DFT results

## periclase (magnesia), Sc–H defect pair (Sc_Mg–H_i), charge +1, spin 1/2, about C3v symmetry, nucleus: Mg with 6 O at 2.06 to 2.14 Å, 3.62 Å from the atom with the most spin, mean of 6 alike
DD-PBE0 on HSE06 geometries results
remark: this charge is never the stable one
²⁵Mg NQCC: -1.92 MHz
Voronoi spin population of the atom: 0.002 electrons

## h-BN (P63/mmc), Mg on B's site next to Si on B's site, at the measured lattice, charge +1, spin 1/2, about C1 symmetry, nucleus: Mg with 4 N at 1.92 to 2.19 Å, part of the defect, 2.0 Å from the atom with the most spin
HSE06 results
²⁵Mg NQCC: 11.6 MHz
η_EFG: 0.03
Voronoi spin population of the atom: 0.003 electrons
s-projected spin magnetization within the atom's PAW sphere: -0.003 electrons
l = 1 component of the spin population in the atom's PAW sphere: 0.001 electrons
N_d↑ − N_d↓ in the atom's PAW sphere: 0.003 electrons

## α-aluminum oxide, Hf–Mg defect pair (Hf_Al–Mg_Al), charge -1, spin 1/2, about C3 symmetry, nucleus: Mg with 6 O at 1.96 to 2.13 Å, part of the defect, 2.78 Å from the atom with the most spin
PBEsol on HSE06 geometries results
²⁵Mg NQCC: 3.81 MHz
Voronoi spin population of the atom: 0.014 electrons

## α-quartz SiO2 (P3221), Mg on Si's site next to Mg on Si's site, charge -1, spin 1/2, about C1 symmetry, nucleus: Mg with 4 O at 1.83 to 2.25 Å, part of the defect, 2.25 Å from the atom with the most spin
HSE06 results
²⁵Mg NQCC: 19.1 MHz
η_EFG: 0.76
Voronoi spin population of the atom: -0.003 electrons
s-projected spin magnetization within the atom's PAW sphere: -0.001 electrons
l = 1 component of the spin population in the atom's PAW sphere: -0.001 electrons

## 4H-silicon carbide, B–Mg defect pair (B_C–Mg_Si), 4H polytype, charge -2, spin 1/2, on the quasi-cubic site of C and the quasi-cubic site of Si, about C3v symmetry, nucleus: Mg with 3 C at 2.07 Å and 1 B at 2.21 Å, part of the defect, 2.21 Å from the atom with the most spin
r2SCAN on HSE06 geometries results
²⁵Mg NQCC: 15.5 MHz
Voronoi spin population of the atom: 0.109 electrons

## ferroelectric orthorhombic hafnia, Mg–Si defect pair (Mg_Hf–Si_Hf), charge -3, spin 1/2, about C1 symmetry, nucleus: Mg with 6 O at 2.11 to 2.27 Å, part of the defect, 3.19 Å from the atom with the most spin
DD-PBE0 on HSE06 geometries results
remark: the electron may be partly the host's own; the sign means little, as η is near 1
²⁵Mg NQCC: 4.40 MHz

## rutile (titania), Al–Mg defect pair (Al_Ti–Mg_Ti), charge 0, spin 1/2, about C1 symmetry, nucleus: Mg with 6 O at 1.99 to 2.29 Å, part of the defect, 2.98 Å from the atom with the most spin
r2SCAN on HSE06 geometries results
remark: a lower, rearranged state exists
²⁵Mg NQCC: 8.27 MHz
Voronoi spin population of the atom: 0.006 electrons

## β-Si3N4 (P63/m), Mg on Si's site next to Ti on Si's site, charge -1, spin 1/2, about C1 symmetry, nucleus: Mg with 4 N at 1.93 to 2.02 Å, part of the defect, 2.02 Å from the atom with the most spin
HSE06 results
²⁵Mg NQCC: 8.38 MHz
η_EFG: 0.75
Voronoi spin population of the atom: -0.001 electrons
s-projected spin magnetization within the atom's PAW sphere: -0.001 electrons
l = 1 component of the spin population in the atom's PAW sphere: -0.002 electrons

## monoclinic ZrO2 (P21/c), C on O's site next to Mg on Zr's site, charge +1, spin 1/2, on the O site with 3 Zr at a mean 2.09 Å, about C1 symmetry, nucleus: Mg with 4 O at 1.95 to 2.05 Å and 1 C at 2.10 Å, part of the defect, 2.1 Å from the atom with the most spin
PBEsol on HSE06 geometries results
remark: this charge is never the stable one; the sign means little, as η is near 1
²⁵Mg NQCC: 7.02 MHz

## cubic diamond (carbon), Mg–O defect pair (Mg_C–O_C), charge 0, spin 1, about Cs symmetry, nucleus: Mg with 1 O at 1.73 Å and 10 C at 1.83 to 2.59 Å, part of the defect, 2.43 Å from the atom with the most spin
PBEsol on HSE06 geometries results
remark: the ground state is unsure
²⁵Mg NQCC: 27.3 MHz
Voronoi spin population of the atom: 0.075 electrons